crystal	space group	method	result
TiSr2Rb4As4	Cc, no. 9	r2SCAN+rVV10	As 4p PDOS per atom integrated over occupied states 4.6; occupied As 4p band center relative to the valence band maximum -1.07 eV
MnFr3H6	Fm-3m, no. 225	HSE	computed spin-resolved band gap (one channel) 4.24 eV
Pt3GaSi2	P21/m	r²SCAN	L* value 76; a* (CIELAB colour) 1; colour coordinate b* 2; CIE 1976 a,b chroma 2
C16H16Se4	P21/c, no. 14	r2SCAN+rVV10	ΔH_f 0.2 eV atom⁻¹
Rb2YbMgBi2	P-4m2	r2SCAN+rVV10	m_n* parallel to the (001) plane 0.42 m₀; c-axis electron effective mass 0.51 m₀
Hf4SnC2Bi	P-6m2, no. 187	r²SCAN	cell volume per atom 18 Å³/atom
BaSrY4O8	Pmc21	r2SCAN shifted to the HSE06 gap	long-wavelength refractive index 1.93; optical dielectric constant 3.71; n at 589 nm 1.96; Δn (long-wavelength limit) 0.028; refractive-index anisotropy at 589 nm 0.030; ν_d 43
CrFeMgO4	P4122, no. 91	r2SCAN+U	effective mass of electrons 13.00 m₀
Pd5Hf	Cmmm, no. 65	r²SCAN	Hf 5d PDOS per atom integrated over occupied states 2.6; occupied Hf 5d band centre relative to E_F -3.32 eV; Pd 4d PDOS per atom integrated over occupied states 9.3; occupied Pd 4d band centre relative to E_F -2.90 eV
Pd2SrSb2	P21/m, no. 11	r²SCAN	ratio of absorption cross-section to particle volume for a small sphere suspended in water at wavelengths of 400 to 700 nm 30 μm²/μm³; ratio of absorption cross-section to particle volume for a small sphere suspended in water at wavelengths of 700 to 1350 nm 6.0 μm²/μm³
SrCu2In4	Pnma	r²SCAN	Cu 3d PDOS per atom integrated over occupied states 9.7; occupied Cu 3d band centre relative to E_F -3.20 eV; In 5s PDOS per atom integrated over occupied states 1.3; occupied In 5s band centre relative to E_F -5.42 eV; In 5p PDOS per atom integrated over occupied states 2.3; occupied In 5p band centre relative to E_F -2.93 eV
Pd6SnSb2	P-62m	r²SCAN	density of states at the Fermi energy including spin-orbit interaction 0.31 per eV per atom
ZrW2B4	Immm	r²SCAN	cell volume per atom 10 Å³/atom
CrPtSbO6	P42nm, no. 102	HSE	max. abs. magnetic moment per Cr atom (within atomic spheres) 2.44 μB
AlMgYCa	P4mm, no. 99	r²SCAN	absorptive part of the interband relative permittivity at 3 eV 11; absorptive part of the interband relative permittivity at 5 eV 3.7
Co2TiScSb2	Pmn21, no. 31	r²SCAN	Ti NQCC (absolute value) 1.92 MHz; highest Ti NQR frequency 0.398 MHz
PdIr3Y4	P4/mmm, no. 123	r²SCAN	computed band-gap energy (incl. SOC) 0.00 eV
Zn3Rh2Mg2	C2/m, no. 12	r²SCAN	Rh 4d PDOS per atom integrated over occupied states 8.9; occupied Rh 4d band centre relative to E_F -2.34 eV; Zn 3d PDOS per atom integrated over occupied states 10; occupied Zn 3d band centre relative to E_F -7.48 eV
NiLuH4	Cmcm, no. 63	r²SCAN	real dielectric function ε_1(633 nm) 1.8; imaginary part of the relative permittivity at 633 nm 5.4
NpBaRbS4	I4mm, no. 107	r2SCAN+rVV10	abs(m_spin) on Np (SOC) 2.10 μB
AgY2Si3	Imm2, no. 44	r²SCAN	Y 4d PDOS per atom integrated over occupied states 2.2; occupied Y 4d band centre relative to E_F -2.49 eV; Ag 4d PDOS per atom integrated over occupied states 9.7; occupied Ag 4d band centre relative to E_F -6.05 eV; Si 3p PDOS per atom integrated over occupied states 3.1; occupied Si 3p band centre relative to E_F -3.69 eV
UTe2Br2	C2/m, no. 12	r2SCAN+rVV10 shifted to the HSE06 gap	n at 589 nm along the indicatrix axis 56° from the crystallographic c axis 2.61; real part of the refractive index for E ∥ b at 589 nm 2.64; refractive index at 589 nm for light polarized at 33° to a 4.02
Sc5Ru4Ir	P4/mmm	r²SCAN	ω_p 6.43 eV; √⟨v_F²⟩ 6.52 ×10⁵ m/s; bulk resistivity × electron mean free path 8.48 ×10⁻¹⁶ Ω m²; ω_p,min 5.96 eV; Drude plasma energy (maximum over directions) 6.65 eV; ρ_0λ along the best axis 7.87 ×10⁻¹⁶ Ω m²
Ni2HoB2C	I4/mmm, no. 139	r²SCAN	distance between the nearest boron and carbon atoms 1.49 angstrom; distance between the nearest nickel and boron atoms 2.07 angstrom; distance between the nearest holmium and carbon atoms 2.47 angstrom
PtGe	C2/m, no. 12	r²SCAN	average Bader charge of Pt -0.69 e; average Bader charge of Ge 0.69 e
LiW6CCl18	P1	r2SCAN+U	effective density of states at the valence band edge at room temperature 6.4e+20 cm⁻³; energy separation to the next valence band of the same spin 0.12 eV; splitting between the highest spin-up and highest spin-down valence states 0.00 eV
ZnCoHf2	P4/mmm, no. 123	r²SCAN	unscreened Drude ħω_p 2.51 eV; unscreened plasma energy (minimum over polarisation directions) 1.87 eV; lowest volume plasmon energy E_p 15.43 eV; solar absorptivity of the opaque material 48 %; T_lum (film thickness 10 nm) 23 %; energy width ΔE of the hyperbolic window 0.00 eV
La4TeS3	P63/mmc, no. 194	r2SCAN+rVV10	L* value 54; a* (CIELAB colour) 35; colour coordinate b* 5; CIE 1976 a,b chroma 36
SrCo2As2O8	P-1, no. 2	r2SCAN+U	m_h* (∥ b) 44 m₀
Mg3NiGa3Ge2	P-62m	r²SCAN	450 nm reflectance 59 %; 550 nm reflectance 63 %; 633 nm reflectance 67 %; 650 nm reflectance 67 %
VYCsS4	P21/m, no. 11	r2SCAN+rVV10	occupied S 3p band center relative to the valence band maximum -3.25 eV
Cu2AuAsS4	I-42m	r²SCAN	450 nm reflectance 37 %; 550 nm reflectance 31 %; 633 nm reflectance 27 %; 650 nm reflectance 27 %